First-principles data

| compound | symmetry | system | method | result |
|---|---|---|---|---|
| trigonal TiWC | P3m1 | under 10 GPa | RPBE | lowest optical phonon at the zone centre (negative if imaginary) 185.0 cm⁻¹ |
| orthorhombic HfSnO4 | Cmmm | -1% uniaxial deformation along [010] | DFT (PBE) | lowest optical phonon at the zone centre (negative if imaginary) 114.9 cm⁻¹ |
| tetragonal CsRbFCl | P4mm | +0.5% uniaxial deformation along [110] | DFT (PBE) | lowest optical phonon at the zone centre (negative if imaginary) 25.01 cm⁻¹; mean electronic relative permittivity 2.177; long-wavelength refractive index (mean over directions) 1.475 |
| W2S3Se | Pmm2 | -1% uniaxial strain along [001] | PET-OMAD-S+D3(BJ) (machine-learned potential) | lowest optical phonon at the zone centre (negative if imaginary) 30.55 cm⁻¹ |
| hexagonal ReSTe | P-6m2 | - | PBE+D3(BJ) | lowest optical phonon at the zone centre (negative if imaginary) 29.54 cm⁻¹ |
| tetragonal AgGa2 | P4/mmm | - | DFT (PBE) | lowest optical phonon at the zone centre (negative if imaginary) 43.37 cm⁻¹ |
| tetragonal ZnCdTe2 | P-4m2 | - | PBEsol+D3(BJ)+U | lowest optical phonon at the zone centre (negative if imaginary) 37.79 cm⁻¹ |
| trigonal Te | P3121 | +3% biaxial strain in the (0001) plane, other dimensions held | DFT-LDA | lowest optical phonon at the zone centre (negative if imaginary) 80.08 cm⁻¹ |
| orthorhombic In2GaP3 | Imm2 | shear strain of +2.25% between the [010] and [001] directions | MACE-MPA-0 (machine-learned potential) | lowest optical phonon at the zone centre (negative if imaginary) 73.90 cm⁻¹ |
| rutile SnO2 | P42/mnm | - | r2SCAN meta-GGA | lowest optical phonon at the zone centre (negative if imaginary) 117.7 cm⁻¹ |
| trigonal AuPdSn2 | P-3m1 | lattice fixed to that of AuCuSn2 | PET-OMAD-S (machine-learned potential) | lowest optical phonon at the zone centre (negative if imaginary) 72.44 cm⁻¹ |
| Cu3Al | P4/mmm | -3% uniaxial strain along [001] | EAM (force field) | lowest optical phonon at the zone centre (negative if imaginary) 163.8 cm⁻¹ |
| tetragonal SnF2 | P41212 | -0.8% uniaxial deformation along [100] | DFT (PBE) | lowest optical phonon at the zone centre (negative if imaginary) 31.20 cm⁻¹ |
| hexagonal ZnO | P63mc | - | PET-OMAD-S (machine-learned potential) | lowest optical phonon at the zone centre (negative if imaginary) 61.96 cm⁻¹ |
| FeCo3PtNi3 | P4mm | - | PET-OMat-S (machine-learned potential) | lowest optical phonon at the zone centre (negative if imaginary) 120.1 cm⁻¹ |
| 2H-InAs | - | shear strain of +2.25% between the [1-100] and [11-20] directions | GFN1-xTB (tight binding) | lowest optical phonon at the zone centre (negative if imaginary) 13.10 cm⁻¹ |